Calculated properties

We ran DD-PBE0 on HSE06 geometries on Mg on Al's site next to Zn on Al's site in alpha-Al2O3 (R-3c) (charge 0, spin 1, about C1 symmetry, nucleus: O with 3 Al at 1.85 to 1.98 Å and 1 Zn at 1.93 Å, 2.89 Å from the atom with the most spin) and found that its isotropic ¹⁷O hyperfine coupling a is -12.6 MHz, its axial ¹⁷O hyperfine coupling b (A∥ = a + 2b) is -13.5 MHz, its quadrupole coupling eQVzz/h of ¹⁷O is -4.45 MHz and its net spin on the atom (in its Voronoi cell) is 0.161 electrons.
When the Al(Hf)–Ta(Hf) center in ferroelectric orthorhombic hafnium dioxide (charge +1, spin 1/2, about C1 symmetry, nucleus: O with 1 Al at 1.95 Å and 2 Hf at 2.33 to 2.46 Å, with the most spin) is calculated with HSE06 (remark: the electron may be partly the host's own), the isotropic ¹⁷O hyperfine coupling a is -49.1 MHz, the axial ¹⁷O hyperfine coupling b (A∥ = a + 2b) is -119 MHz, the quadrupole coupling eQVzz/h of ¹⁷O is -12.8 MHz, the field-gradient asymmetry η is 0.31, the net spin on the atom (in its Voronoi cell) is 0.787 electrons and the net s spin on the atom (in its PAW sphere) is 0.012 electrons.
When the Cl(O)–Mg(Ga) center in monoclinic gallia (charge +1, spin 1/2, on the O site with 3 Ga at a mean 1.91 Å and the Ga site with 6 O at a mean 2.00 Å, about C1 symmetry, nucleus: O with 2 Ga at 1.92 to 2.09 Å and 1 Mg at 2.17 Å, with the most spin) is calculated with PBEsol on HSE06 geometries, the isotropic ¹⁷O hyperfine coupling a is -21.8 MHz, the axial ¹⁷O hyperfine coupling b (A∥ = a + 2b) is -77.5 MHz, the quadrupole coupling eQVzz/h of ¹⁷O is -6.27 MHz and the net spin on the atom (in its Voronoi cell) is 0.532 electrons.
When the F(O)–H(i) center in alpha-quartz germanium oxide (P3121, no. 152) (charge +1, spin 1/2, about C1 symmetry, nucleus: O with 2 Ge at 1.76 Å, 1.76 Å from the atom with the most spin) is calculated with PBEsol on HSE06 geometries (remark: this charge is never the stable one), the isotropic ¹⁷O hyperfine coupling a is -53.5 MHz, the axial ¹⁷O hyperfine coupling b (A∥ = a + 2b) is -18.7 MHz, the quadrupole coupling eQVzz/h of ¹⁷O is -6.36 MHz and the net spin on the atom (in its Voronoi cell) is 0.113 electrons.
We ran PBEsol on HSE06 geometries on interstitial O next to interstitial O in cubic Y2O3 (Ia-3) (charge +1, spin 1/2, about C1 symmetry, nucleus: O with 4 Y at 2.21 to 2.33 Å, 2.88 Å from the atom with the most spin) and found that its isotropic ¹⁷O hyperfine coupling a is -3.00 MHz, its axial ¹⁷O hyperfine coupling b (A∥ = a + 2b) is -5.17 MHz, its quadrupole coupling eQVzz/h of ¹⁷O is -0.96 MHz and its net spin on the atom (in its Voronoi cell) is 0.032 electrons.
We ran DD-PBE0 on HSE06 geometries on the Sc(Hf)–Y(Zr) center in hafnium zirconate (Pc, no. 7) (polar orthorhombic phase, Hf and Zr in alternate (001) planes, charge -1, spin 1/2, about C1 symmetry, nucleus: O with 1 Sc at 2.12 Å, 1 Hf at 2.17 Å and 1 Y at 2.37 Å, with the most spin) (remark: this charge is never the stable one) and found that its isotropic ¹⁷O hyperfine coupling a is -42.3 MHz, its axial ¹⁷O hyperfine coupling b (A∥ = a + 2b) is -113 MHz, its quadrupole coupling eQVzz/h of ¹⁷O is -13.1 MHz and its net spin on the atom (in its Voronoi cell) is 0.750 electrons.
When a Rh(Zr) center in monoclinic zirconium oxide (charge +2, spin 3/2, about C1 symmetry, nucleus: O with 3 Zr at 2.06 to 2.14 Å, 5.25 Å from the atom with the most spin) is calculated with r²SCAN on HSE06 geometries (remark: a lower, rearranged state exists; in a test radical the isotropic part was over 25% off the all-electron value), the isotropic ¹⁷O hyperfine coupling a is -3.61 MHz and the axial ¹⁷O hyperfine coupling b (A∥ = a + 2b) is -3.83 MHz.
When Al on Si's site next to a vacancy of O in ZrSiO4 (I41/amd) (charge +2, spin 1/2, about C1 symmetry, nucleus: O with 2 Zr at 2.18 to 2.24 Å and 1 O at 2.45 Å, with the most spin) is calculated with HSE06, the isotropic ¹⁷O hyperfine coupling a is -40.9 MHz, the axial ¹⁷O hyperfine coupling b (A∥ = a + 2b) is -133 MHz, the quadrupole coupling eQVzz/h of ¹⁷O is -16.0 MHz, the field-gradient asymmetry η is 0.20, the net spin on the atom (in its Voronoi cell) is 0.935 electrons and the net s spin on the atom (in its PAW sphere) is 0.012 electrons.
When the Al(Sn)–Ta(Sn) center in tetragonal rutile stannic oxide (charge +1, spin 1/2, about Cs symmetry, nucleus: O with 1 Al at 1.93 Å and 2 Sn at 2.10 Å, 2.7 Å from the atom with the most spin, mean of 2 alike) is calculated with r²SCAN on HSE06 geometries (remark: in a test radical the isotropic part was over 25% off the all-electron value), the isotropic ¹⁷O hyperfine coupling a is -10.3 MHz and the axial ¹⁷O hyperfine coupling b (A∥ = a + 2b) is -12.4 MHz.
We ran r²SCAN on HSE06 geometries on a Fe(Hf) center in hafnium orthosilicate (I41/amd, no. 141) (charge 0, spin 3, about C1 symmetry, nucleus: O with 1 Si at 1.63 Å, 1 Fe at 1.99 Å and 1 Hf at 2.23 Å, 1.99 Å from the atom with the most spin, mean of 2 alike) (remark: the ground state is unsure; in a test radical the isotropic part was over 25% off the all-electron value) and found that its isotropic ¹⁷O hyperfine coupling a is -13.9 MHz and its axial ¹⁷O hyperfine coupling b (A∥ = a + 2b) is -1.86 MHz.
When B on Mg's site next to Li on Mg's site in MgO (Fm-3m) (charge +1, spin 1/2, about Cs symmetry, nucleus: O with 6 Mg at 2.09 to 2.13 Å, 2.94 Å from the atom with the most spin, mean of 2 alike) is calculated with HSE06 (remark: HSE06, which gave the structure, may spread the hole too far), the isotropic ¹⁷O hyperfine coupling a is -1.86 MHz, the axial ¹⁷O hyperfine coupling b (A∥ = a + 2b) is -5.21 MHz, the quadrupole coupling eQVzz/h of ¹⁷O is -0.72 MHz, the field-gradient asymmetry η is 0.63, the net spin on the atom (in its Voronoi cell) is 0.029 electrons and the net s spin on the atom (in its PAW sphere) is 0.001 electrons.
When the F(O)–Ge(La) center in hexagonal lanthanum(III) oxide (P-3m1, no. 164) (charge -1, spin 1/2, on the O site with 4 La at a mean 2.39 Å, about C1 symmetry, nucleus: O with 3 La at 2.25 to 2.34 Å, 2.65 Å from the atom with the most spin) is calculated with r²SCAN on HSE06 geometries (remark: this charge is never the stable one; in a test radical the isotropic part was over 25% off the all-electron value), the isotropic ¹⁷O hyperfine coupling a is -11.3 MHz and the axial ¹⁷O hyperfine coupling b (A∥ = a + 2b) is -6.35 MHz.